According to HSE06, a Sn_Zn center in cubic zinc(II) sulfide has an emission width at 300 K (electron capture at charge +2) of 0.48 eV.
According to HSE06, a Co_i center in hafnium orthosilicate (I4_1/amd) (remark: a lower state may be missing; this method missed its lab check on levels) has an emission width at 300 K (electron capture at charge +2) of 0.70 eV.
At the HSE06 level, Re on B's site in Al7BN8 (Cm) (an ordered alloy) shows an emission width at 300 K (hole capture at charge 0) of 0.59 eV.
At the HSE06 level, an As_O center in trigonal yttrium oxyfluoride (remark: a charge may not be stable; not checked against measurements) shows an emission width at 300 K (hole capture at charge -1) of 0.61 eV.